1. wurtzite GaN [P63mc], Ru_i, charge +1, spin 1/2, about Cs symmetry, nucleus: N with 4 Ga at 1.92 to 2.03 Å and 1 Ru at 2.50 Å, 2.5 Å from the atom with the most spin: r²SCAN on HSE06 geometries (remark: this charge is never the stable one; in a test radical the isotropic part was over 25% off the all-electron value) ¹⁴N isotropic hyperfine coupling constant 70.2 MHz, dipolar hyperfine coupling T of ¹⁴N (A∥ = A_iso + 2T) 5.74 MHz
2. β-Si3N4, (Al_Si–Al_Si) defect complex, charge -1, spin 1/2, about Cs symmetry, nucleus: Si with 4 N at 1.69 to 1.75 Å, 3.43 Å from the atom with the most spin, mean of 4 alike: r²SCAN on HSE06 geometries site spin magnetisation (Voronoi-cell integration) 0.000 electrons
3. an extra Sc atom in organosilicate glass (SiCOH) with two methyl groups to three Si, charge +1, mean over cells' lowest sites: DFT-r2SCAN (remark: this method missed its lab check; the glass is a bond-switching model) nearest-neighbor distance of Sc 1.86 Å
4. amorphous ternary oxide containing indium and zinc in a mole ratio of 1 to 2, O atom (neighbours Zn at 2.03 Å (which has 4 O), In at 2.09 Å (4 O), In at 2.11 Å (5 O); 2.53 Å from the defect) at an O vacancy holding one H (charge +1; as H on metal; the missing O was bonded to 2 In and 1 Zn; nearest metals Zn at 1.8 Å, In at 2.0 Å, In at 2.3 Å, In at 3.2 Å and Zn at 3.5 Å): LAK ΔSCF on r²SCAN geometries (remark: not checked against measurements; a learned potential made the glass; without the cell's charged background, about 0.2 eV higher per unit of positive charge) O 1s BE shift vs. mean O BE of the defect-free film 0.38 eV
5. Ca-substituted perovskite SrTiO3 (4 Ca on Sr sites per 8 formula units), one quasirandom P1 structure, (111) film strained to match the SrRuO3 lattice in plane: DFT (LDA) (remark: not checked against measurements; the perovskite cell's tilts and polarity may come from its cation order) ΔE_strain relative to the unstrained structure 17.4 meV per formula unit
6. MgZnO2(Pmc21):Mo_Mg 6.25%, 1.3×10²¹ cm⁻³, ordered alloy, periodic array of neutral dopants, at the undoped r2SCAN lattice, site symmetry 1, no spin-orbit coupling: HSE06 on r²SCAN geometries (remark: this method missed its lab check; another form is close in energy, and other methods may prefer it) rigid-band electron optical mass along [100] of the dopant-free host at the same carrier concentration 0.480 mₑ, m_opt,b of the pristine host under rigid-band electron doping to the same carrier concentration 0.496 mₑ, Drude effective mass in the c direction of the dopant-free host with the same number of electrons in rigid bands 0.488 mₑ
7. atomic Si adsorbed on Ni-terminated δ-Ni2Si(100) (axes b < a < c) precovered with 2.9 PF3 per nm², 1.05 nm² cell: RPBE//rev-vdW-DF2 (remark: the same calculation in rev-vdW-DF2 missed its lab check on clean surfaces; the surface itself rearranges) ΔE_ads relative to the clean surface (positive = weaker adsorption) 0.28 eV
8. monoclinic HfO2 [P21/c], Ti on Hf's site next to interstitial N, net spin 0 μB at charge -1 and 1 μB at charge -2, in a metastable form at charge -1: DD-r²SCAN (remark: one charge is never the lowest (negative U)) offset ΔQ of the potential energy curve minima for charge states -1 and -2 1.62 amu^½ Å, maximum displacement of any atom between the q = -1 and q = -2 geometries 0.12 Å
9. TiN [Fm-3m], La migration by the vacancy mechanism, on Ti's site, paired with a vacancy of Ti: DFT-r2SCAN (remark: not checked against measurements; activation energies built on it missed their lab check) migration barrier in all three dimensions 3.47 eV, highest saddle-point energy for solute jumps, relative to the most stable solute–vacancy pair 2.27 eV
10. NbN [P-6m2], K on Nb's site, rich limits set by the pure elements or spontaneous vacancies, ignoring other compounds: DFT-r2SCAN (remark: not checked against measurements; a structure wasn't relaxed in its final electronic state) defect formation energy of dissolved K, Nb-rich chemical potentials, bulk K reference 6.69 eV, defect formation energy of dissolved K, N-rich chemical potentials, bulk K reference 4.03 eV
11. short-circuited Mo(110)/Pca2_1-HfO2(001)/Mo(110) heterostructure, 8 cation planes thick, bcc Mo strained to fit the film, abrupt single-domain model, polarization counted from cubic fluorite, with 1/2 O removed and 1/2 N added for each outermost cation at its top interface: r²SCAN+rVV10 (remark: not checked against measurements) difference in average electron barrier height of the two interfaces (polarization up minus down) -0.56 eV, excess energy of the P↑ state over the P↓ state 0.04 J/m², first-order offset voltage applied to the top electrode to make Pup and P_down equally stable -0.04 V
12. a Ga dangling bond (backed by two As and one O) with added Cl near the interface of Al2O3 on Ga-terminated GaAs(001), 0.7 Å into the GaAs from interface 1, the upper cation-terminated (001) face of GaAs against Al2O3: DFT-r2SCAN (remark: one site in one model; the site was built around H, so may be tight; a lower structure may be missing; the passivant also bonds to other atoms; not checked against measurements) energy gain on capture of a free Cl atom (positive if bound) without change of the charge state 0 3.64 eV, energy gain upon attaching an isolated chlorine atom with the electron chemical potential at the VBM of GaAs 2.87 eV, energy cost of removing the bound Cl as a free atom with EF at mid-gap of GaAs 3.29 eV, energy released on binding a free Cl atom with the Fermi level at the bottom of the GaAs conduction band 3.64 eV
13. the reaction Al(CH3)3* → Al(CH3)2* + CH3* on Al-terminated Al3Ta(110) precovered with 17.9 Ta per nm², 1.4 nm² cell: r²SCAN+rVV10//rev-vdW-DF2 (remark: the same calculation in rev-vdW-DF2 missed its lab check on clean surfaces' barriers; no saddle, as the path falls straight to the products) energy of the highest point on the proposed reaction path with respect to the isolated adsorbed products 1.31 eV, highest energy on the proposed pathway, relative to the vapor-phase reactant -3.48 eV
14. aqueous conversion of [Zn(C3H4N2)3(H2O)3]²⁺ (octahedral, singlet, ligand bound by 3 ring N, protonated at ring N ×3) to [Zn(C3H4N2)3(H2O)2]²⁺ (trigonal bipyramidal, singlet, ligand bound by 3 ring N, protonated at ring N ×3), balanced by liquid water; ligand, in any protonation state: imidazole: ωB97M-V/SMD//B3LYP-D4 with 12 explicit outer waters and a learned potential's vibrations (remark: not checked against measurements; unsure by about 10 kJ/mol) ΔG°(25 °C) 9.0 kJ mol⁻¹
15. zinc-blende GaAs [F-43m], As on Ga's site next to Ga on As's site, charge -1, spin 1/2, about C3v symmetry, nucleus: Ga with 4 As at 2.45 to 2.46 Å, 6.11 Å from the atom with the most spin, mean of 6 alike: r²SCAN on HSE06 geometries (remark: this charge is never the stable one) site spin magnetisation (Voronoi-cell integration) 0.010 electrons
16. orthorhombic ruthenium silicide (Ru2Si) [Pnma], unsupported (100) film with a thickness of 0.7 nm, made, 16 atomic layers thick, Ru surface and Si subsurface layers on each side, 0.18 Å apart before relaxation: DFT-r2SCAN (remark: not checked against measurements; magnetic here, unlike the bulk, perhaps spuriously) formation energy per atom relative to the bulk compound at 0 K (chemical potential of excess atoms taken from silicon in the diamond structure) 0.465 eV/atom, E_excess/A_nominal at 0 K (surplus atoms vs. diamond Si) 2.01 J/m²
17. F on O's site in amorphous InGaZnO4 of low density (4.75 g/cm³): HISS (remark: a learned potential made the glass; not checked against measurements; a lower hop is often missed; one hop doesn't show how mobile it is) spread (standard deviation) across sites of the lowest one-hop diffusion barrier of F, charge +1 0.50 eV
18. theta-Al2O3 [C2/m], (Va_O–F_O) defect complex, charge 0, spin 1/2, on the O site with 3 Al at a mean 1.83 Å and the O site with 3 Al at a mean 1.79 Å, about C1 symmetry, nucleus: F with 3 Al at 1.92 to 2.14 Å, part of the defect, 2.14 Å from the atom with the most spin: DFT-HSE06 site spin magnetisation (Voronoi-cell integration) 0.035 electrons, Ns↑ − Ns↓ in the atom's PAW sphere 0.003 electrons, net p-electron spin within the atom's projector augmented-wave sphere 0.008 electrons
19. baddeleyite (ZrO2), (Ta_Zr–N_O) defect complex, charge -1, spin 1/2, on the O site with 4 Zr at a mean 2.21 Å, about C1 symmetry, nucleus: Zr with 6 O at 2.08 to 2.29 Å and 1 N at 2.12 Å, 3.93 Å from the atom with the most spin: r²SCAN on HSE06 geometries site spin magnetisation (Voronoi-cell integration) 0.032 electrons
20. [Bi(C2H8N2)2(H2O)4]³⁺ in aqueous solution, distorted dodecahedral, singlet, ligand bound by 4 amine N; ligand, in any protonation state: ethylenediamine: B3LYP-D4/C-PCM with no outer waters highest harmonic vibrational frequency 3837 cm-1
21. amorphous oxide with a metal composition of In:Ga:Zn = 2:1:3, Zn atom (bonded to 5 O; 3.43 Å from the defect) at an O vacancy holding one H (charge +1; as H on metal; the missing O was bonded to 1 In, 1 Ga and 2 Zn; nearest metals Zn at 1.8 Å, Zn at 1.9 Å, In at 2.2 Å, Ga at 2.3 Å and Zn at 3.4 Å): LAK on r²SCAN geometries (remark: such values missed their lab check; a learned potential made the glass) ⁶⁷Zn quadrupolar coupling constant C_Q 26.3 MHz
22. glassy ZnSnO3, reaction Zn-O + NH3 → Zn-NH2 + H-O of one molecule with one Zn-O bond, at one 2.01 Å bond chosen for a low-lying TS, where the attacked Zn has 4 O neighbors and the leaving O has 2 Sn and 1 Zn, at 98° and 132° to the bond: r²SCAN on r²SCAN+rVV10 geometries (remark: not checked against measurements; a learned potential made the glass; other bonds change too; the search is unsure in glasses with a metal; the energy may include a settling of the glass) energy of the pre-reaction complex relative to the gas-phase molecule and the bare glass 0.40 eV
23. wet-etch step in which H3PO4 in water breaks the Ge-O bond of Ge(OH)3-OSiH3 (cluster model of the oxide formed on SiGe), 2 additional explicit water molecules, 1 M etchant, associative mechanism: LC-ωPBE-D3(BJ)/SMD//B3LYP-D4 (remark: this method missed its lab check) Gibbs free energy of association of the separated reactants into the reactant complex at 25 °C 18.6 kJ mol⁻¹, activation free energy from the separated reactants to the first transition state (Ge–O bond formation) at 25 °C 23.9 kJ mol⁻¹, G_rel of the 1st intermediate (adduct, T = 25 °C, referenced to separated reactants) 12.0 kJ mol⁻¹, G_rel of intermediate 2 (adduct, 25 °C, reference: reactants at infinite separation) 39.5 kJ mol⁻¹, G(TS3, Ge-O breaking) − ΣG(isolated reactants) at 25 °C 42.9 kJ mol⁻¹, Gibbs free energy of the product complex relative to the separated reactants at 25 °C 15.9 kJ mol⁻¹
24. a single In adatom on monolayer 1T-SnS2, unreacted with the surface: HSE06+D3(BJ)//r²SCAN+rVV10 (remark: the same calculation in r2SCAN+rVV10 missed its lab check) Eb = E_slab + E_atom − E_slab+atom 2.34 eV